unsupported 4-cation-layer ZrO2 (111) slab cleaved from the monoclinic P21/c phase, bare by r2SCAN+rVV10 (remark: not checked against measurements) → d_1,2 (cation layers numbered from the surface, mean of both surfaces) 2.834 Å, d_2,3 (cation layers numbered from the surface, mean of both surfaces) 2.849 Å
free-standing HfO2 slab (parent phase: tetragonal P42/nmc, orientation: (101), cation layers: 5), indexed on a 3.6 × 3.6 × 5.2 Å cell, in-plane lattice relaxed, with areas as cut, bare by r2SCAN+rVV10 (remark: not checked against measurements; the film left that phase as it relaxed, and what it became depends on the search) → d_1,2 (cation layers numbered from the surface, mean of both surfaces) 3.490 Å, d_2,3 (cation layers numbered from the surface, mean of both surfaces) 3.504 Å
free-standing Hf0.5Zr0.5O2 slab (parent phase: polar orthorhombic Pca21, orientation: (001), cation layers: 6), polar axis c, Hf and Zr in alternate planes, in-plane lattice relaxed, with areas as cut, bare, faces named by its polarization as cut by r2SCAN+rVV10 (remark: not checked against measurements; the film left that phase as it relaxed, and what it became depends on the search) → cation interlayer distance d_1,2, counted from the positive polar face 2.428 Å, cation interlayer distance d_2,3, counted from the positive polar face 2.855 Å, cation interlayer distance d_3,4, counted from the positive polar face 2.413 Å, cation interlayer distance d_4,5, counted from the positive polar face 2.855 Å, cation interlayer distance d_5,6, counted from the positive polar face 2.427 Å
cubic MgO (110) slab model (rock salt, Fm-3m, 10 cation layers, no substrate), 2×2 cell, with 1 × (3 O replaced by 2 N) on each face per 50 Å² cell by r2SCAN+rVV10 (remark: not checked against measurements) → d_1,2 (cation layers numbered from the surface, mean of both surfaces) 1.436 Å, d_2,3 (cation layers numbered from the surface, mean of both surfaces) 1.444 Å, d_3,4 (cation layers numbered from the surface, mean of both surfaces) 1.502 Å, d_4,5 (cation layers numbered from the surface, mean of both surfaces) 1.470 Å, d_5,6 (cation layers numbered from the surface, mean of both surfaces) 1.489 Å
freestanding (0001)-oriented film of wurtzite GaN (P63mc, 2 cation layers thick), 2×2 cell, with 1 × (N³⁻ added on the positive face and N³⁻ taken off on the negative face) per 35 Å² cell, faces named by its polarization as cut by r2SCAN+rVV10 (remark: not checked against measurements; the film left that phase as it relaxed, and what it became depends on the search; the phase may yet survive in DFT) → cation interlayer distance d_1,2, counted from the positive polar face 2.656 Å
freestanding 10-cation-layer (010) slab cleaved from bulk C2/m β-Ga2O3, indexed on a 12.2 × 3.0 × 5.8 Å cell, with 3 HCl taken up on each face per 69 Å² cell by r2SCAN+rVV10 (remark: not checked against measurements; sensitive to the arrangement of H) → cation layer 1–2 spacing (numbering from the higher-E_vac side) 1.570 Å, cation layer 2–3 spacing (numbering from the higher-E_vac side) 1.495 Å, cation layer 3–4 spacing (numbering from the higher-E_vac side) 1.543 Å, cation layer 4–5 spacing (numbering from the higher-E_vac side) 1.507 Å, cation layer 5–6 spacing (numbering from the higher-E_vac side) 1.526 Å, cation layer 6–7 spacing (numbering from the higher-E_vac side) 1.516 Å
free-standing (01-11) film of 6 cation layers cut from hexagonal (P-3m1) La2O3, indexed on a 3.9 × 3.9 × 6.1 Å cell, in-plane lattice relaxed, with areas as cut, bare by r2SCAN+rVV10 (remark: not checked against measurements) → d_1,2 (cation layers numbered from the surface, mean of both surfaces) 2.974 Å, d_2,3 (cation layers numbered from the surface, mean of both surfaces) 3.067 Å, d_3,4 (cation layers numbered from the surface, mean of both surfaces) 3.012 Å
a free-standing (001) film of 2 cation layers cut from θ (C2/m) Al2O3, indexed on a 11.8 × 2.9 × 5.6 Å cell, bare by r2SCAN+rVV10 (remark: not checked against measurements; the film left that phase as it relaxed, and what it became depends on the search) → d_1,2 (cation layers numbered from the surface, mean of both surfaces) 2.837 Å
unsupported orthorhombic SnO2(100) film (α-PbO2 type, Pbcn, 6 cation layers), indexed on a 4.7 × 5.7 × 5.2 Å cell, with 2 HF taken up on each face per 30 Å² cell by r2SCAN+rVV10 (remark: not checked against measurements) → d_1,2 (cation layers numbered from the surface, mean of both surfaces) 2.365 Å, d_2,3 (cation layers numbered from the surface, mean of both surfaces) 2.363 Å, d_3,4 (cation layers numbered from the surface, mean of both surfaces) 2.365 Å
6-cation-layer rutile (P42/mnm) TiO2(101) slab in vacuum, 2×1 cell, with 2 NH3 taken up on each face per 50 Å² cell by r2SCAN+rVV10 (remark: not checked against measurements) → d_1,2 (cation layers numbered from the surface, mean of both surfaces) 2.373 Å, d_2,3 (cation layers numbered from the surface, mean of both surfaces) 2.553 Å, d_3,4 (cation layers numbered from the surface, mean of both surfaces) 2.432 Å